Calculated properties

When titanium-site aluminum paired with a vacant oxygen site (Al_Ti–Va_O) in tetragonal strontium titanium trioxide (charge +2, spin 1/2, on the O site with 4 Sr and 2 Ti at a mean 2.49 Å, about C1 symmetry, nucleus: Ti with 6 O at 1.83 to 2.28 Å, 2.28 Å from the atom with the most spin, mean of 2 alike) is calculated with HSE06 hybrid DFT (remark: some of the distortion may be the host's own), the A_iso(⁴⁷Ti) is 0.77 MHz, the ⁴⁷Ti anisotropic hyperfine coupling b (A∥ = a + 2b) is -0.29 MHz, the ⁴⁷Ti quadrupolar coupling constant is 30.8 MHz, the EFG asymmetry (V_xx − V_yy)/V_zz is 0.26, the Voronoi atomic spin population ρ is -0.005 electrons and the atomic d spin population ρ_d (PAW sphere) is -0.005 electrons.